First-principles data

chalcopyrite ZnSnN2 [I-42d], at 5 GPa by DFT-LDA -> calculated bandgap energy 0.37 eV
orthorhombic PbBr2, at 4 GPa by DD-r2SCANH -> calculated min. direct gap 4.540 eV [experiment: PbBr2 (Pnma) at ambient pressure: band gap 4.23 eV (from exciton spectrum)]
GaAlNP [Cc] by HSE (remark: doubtful) -> hole effective mass (harmonic mean over directions) 0.478 mₑ
Pb2HgZnS4 [P3m1] by HISS -> calculated bandgap energy 1.38 eV
Rb2YScS4 [P-3m1] by GGA-PBEsol -> frequency of the lowest Γ-point optical mode (negative values denote imaginary frequencies) 53.24 cm^-1, average high-frequency dielectric constant 5.444, directionally averaged long-wavelength refractive index 2.333, optical anisotropy Δn (ne − no) -0.293
SrZn2GaSi [I4mm] by GGA-PBEsol -> average DOS within approximately ±0.2 eV of the Fermi level 0.238 states/eV per atom, polycrystalline shear modulus in the Voigt-Reuss-Hill approximation 50.19 GPa, E_VRH 120.8 GPa, elastic constant C11 126.8 GPa, elastic constant C12 28.09 GPa, elastic constant C13 42.22 GPa
LaCuAl2Ga [I4mm], +3% biaxial strain in the (001) plane by GGA-PBEsol -> V/N 19.4 A^3/atom
BaSrNb4O12 [P2/m] by HSE -> mean bond length at the Ba site for 10-fold coordination 2.827 Å, mean bond length at the Sr site for 10-fold coordination 2.787 Å
AgHg2BSe2S2 [Pmn21] by DFT-LDA (remark: doubtful: it includes the strain energy of another functional's geometry) -> enthalpy of mixing ΔH_mix from the Pmn21 end members AgHg2BS4 and AgHg2BSe4 -8.657 meV atom⁻¹
Sr3Sc2O6 [I4/mmm], -1.2% biaxial strain in the (001) plane by GGA-PBEsol (remark: without LO-TO splitting) -> highest-frequency Γ mode without LO–TO splitting 665 cm^-1
Au7Rh [Fm-3m], on the lattice of Ir7Rh by MS2 -> average DOS within approximately ±0.2 eV of the Fermi level 0.445 states/eV per atom
Sr2OIBr [Ima2] by HSE -> calculated bandgap energy 4.62 eV
Ir2NiGa [P4/mmm] by GGA-PBEsol -> V/N 12.9 A^3/atom
TiIr [Cmcm] by MS-B86bl -> average DOS within approximately ±0.2 eV of the Fermi level 0.769 states/eV per atom
Mo6As5P [P-62m] by SCAN+rVV10 -> enthalpy of formation -0.32 eV atom⁻¹
SrCoS2O8 [C2/m], on the lattice of BaCoS2O8 by HISS -> calculated bandgap energy 6.54 eV
PdNi2Al [P4/mmm] by r²SCAN -> V/N 12.2 A^3/atom
Pb5S4Te [R-3m], +2% biaxial strain in the (11-20) plane, other dimensions held by HSE -> calculated min. direct gap 1.026 eV, strain energy 8.305 meV atom⁻¹, average in-plane stress (σxx + σyy)/2 (tensile > 0) 2.264 GPa
Ga3BP4 [P-4m2], +2.25% biaxial strain in the (001) plane by r²SCAN -> calculated bandgap energy 0.89 eV
SrVO2 [R-3m] by LAK (remark: not the ground state) -> maximum atom-resolved spin moment 2.570 μ_B
Cd3Zn4S6Se [R3m] by DD-RSH-CAM -> calculated bandgap energy 2.77 eV
MgScPtAu [F-43m] by GGA-PBEsol (remark: without LO-TO splitting) -> highest-frequency Γ mode without LO–TO splitting 272 cm^-1
delafossite CoPdO2 [R-3m] by AM05 -> V/N 10.1 A^3/atom
Hf5Au [Cmmm] by PET-MAD-S 1.6 (machine-learned potential) (remark: doubtful: it relaxed to a cell whose proportions differ from the given one's by over 8%) -> frequency of the lowest Γ-point optical mode (negative values denote imaginary frequencies) 66.46 cm^-1
Sr4Cd4SiGe3 [I4mm] by GGA-PBEsol -> average DOS within approximately ±0.4 eV of the Fermi level 0.263 states/eV per atom, polycrystalline shear modulus in the Voigt-Reuss-Hill approximation 29.68 GPa, E_VRH 73.56 GPa, elastic constant C11 85.38 GPa, elastic constant C12 25.85 GPa, elastic constant C13 30.31 GPa
Mg2SnZnO4 [Pmm2] by HSE -> calculated min. direct gap 2.338 eV
Cr3MnIn2 [P4mm] by r²SCAN (remark: doubtful) -> density ρ 7.205 g cm⁻³, mean NN distance 2.717 Å, length of lattice vector a 3.230 Å, lattice constant c 9.732 Å, average nearest-neighbor distance at the 14-coordinate In site 3.018 Å
MgZnGa [F-43m] by AM05 -> V/N 18.7 A^3/atom
CsKCd2As2 [P4mm] by WC -> enthalpy of formation -0.49 eV atom⁻¹
Nd3SrN [Pm-3m] by HSE (remark: without LO-TO splitting) -> highest-frequency Γ mode without LO–TO splitting 132 cm^-1
PdPtAgIn [I4/mmm] by GGA-PBEsol -> frequency of the lowest Γ-point optical mode (negative values denote imaginary frequencies) 85.65 cm^-1
Zr3Pd4Bi2As2 [I-42m] by GGA-PBEsol (remark: doubtful: the gap is so narrow that the bands may be inverted) -> hole effective mass (harmonic mean over directions) 1.024 mₑ